Simulation summary

r2SCAN+rVV10//rev-vdW-DF2 predicts that the reaction C6H6* → cyclo[CCHCHCHCHCH]* + H* on Si/Ti-terminated C54-TiSi2(131) (axes a < b < c) (remark: the same calculation in rev-vdW-DF2 missed its lab check) has an energy barrier for the surface reaction from the adsorbed initial state of 1.45 eV and an apparent activation barrier, referenced to the gas-phase reactant of -0.02 eV.

r2SCAN+rVV10 + harmonic transition-state theory on rescaled rev-vdW-DF2 geometries and vibrations predicts that F in-diffusion at Co/Si-terminated CoSi2(110) (θ_F = 4.9 nm⁻² (4 atoms/cell), least-bound adatom, IS: lowest on-surface minimum, FS: lowest subsurface minimum at depth ≤ 2.15 Å, rest of the adlayer still adsorbed) (remark: not checked against measurements) has a log₁₀[k(200 °C)/s⁻¹] of -33.5, a log₁₀[k(300 °C)/s⁻¹] of -25.5 and a log₁₀[k(400 °C)/s⁻¹] of -19.8.